First-principles data

| formula | space group | case | method | remark | result |
|---|---|---|---|---|---|
| SnGe2C3 | Imm2 | - | PET-MAD-S 1.6 (machine-learned potential) | without LO-TO splitting | highest phonon wavenumber at q = 0 (without LO–TO splitting) 729 cm⁻¹ |
| monoclinic Nb2W2S5TeSe2 | No. 6 | [010]–[100] shear strain: +2.25% | GFN1-xTB (tight binding) | doubtful: it relaxed to a cell whose proportions differ from the given one's by over 8% | density of states within about 0.4 eV of the Fermi energy 0.454 states/eV per atom; strain energy 1.282 meV atom⁻¹; stress in shear 1.071 GPa |
| LiNbSe3 | C2 | - | GGA-PBE | - | density of states within about 0.4 eV of the Fermi energy 0.368 states/eV per atom; total energy with respect to the C2/m-ordered phase 39.95 meV atom⁻¹ |
| hexagonal MoTaTe4 | No. 187 | - | DFT-LDA | - | density of states within about 0.2 eV of the Fermi energy 0.532 states/eV per atom |
| MgZnSSe | P3m1 | on the lattice of CdZnSSe | DFT-LDA | - | calculated smallest valence-to-conduction band gap at the same k-point 1.385 eV |
| trigonal NbSiC2 | No. 156 | - | PET-OMAD-S (machine-learned potential) | - | ΔEf 0.04 eV atom⁻¹ |
| ScTeCl | - | sheet, +2.4% uniaxial strain in its plane, at right angles to a shortest lattice vector | DFT-LDA | without LO-TO splitting | highest phonon wavenumber at q = 0 (without LO–TO splitting) 454 cm⁻¹ |
| monoclinic Sb4S3Te3 | No. 12 | - | PBE+D3(BJ) | - | lattice parameter along the a axis 20.13 Å; b 4.073 Å; lattice parameter c 6.906 Å; crystal density 5.683 g/cm³; average distance from each atom to its closest neighbor 2.770 Å; ∠(a, c) of the conventional cell 94.47 ° |
| NiZrF6 | Fm-3m | - | GGA-PBE | - | frequency of the lowest Γ-point optical mode (negative values denote imaginary frequencies) -28.67 cm⁻¹ |
| cubic MnCd | No. 221 | - | GGA-PBE | - | average volume per atom 17.7 Å3/atom |
| orthorhombic SnSiO4 | No. 65 | - | GW (G₀W₀@PBE) | - | calculated smallest valence-to-conduction band gap at the same k-point 3.688 eV |
| rutile ruthenium oxide | - | ε_biax = -2.4% in the (001) plane | GGA-PBEsol | - | density of states within about 0.2 eV of the Fermi energy 0.522 states/eV per atom; strain energy 17.39 meV atom⁻¹; mean in-plane stress (negative in compression) -11.39 GPa |